First-principles data

rev-vdW-DF2 gives the WO2(CH3)Cl/W(110) adsorption system (remark: some starts fell apart, so it may be short-lived) a shortest bond from adsorbate W to surface W of 2.59 Å, a shortest bond from adsorbate Cl to surface W of 2.48 Å, a shortest bond from adsorbate O to surface W of 1.93 Å, a W-C bond length within the adsorbate of 2.14 Å, a longest C-H bond length within the adsorbate of 1.11 Å and a W-Cl bond length within the adsorbate of 2.60 Å.